Calculated properties

Q: What does DFT (r2SCAN) give for O8P2SnYb [C2/c]?
A: The formation energy is -2.5 eV/atom.

Q: What does r2SCAN+rVV10 give for Ce6US12 [R-3]?
A: The formation energy is -2.2 eV/atom.

Task: estimate the DFT (r2SCAN) result for V6ReOs [P4/mmm].
Answer: formation energy -0.4 eV/atom

Q: What does DFT (r2SCAN) give for Pt5Rh4Ru [P4/mmm]?
A: The formation energy is 0.0 eV/atom.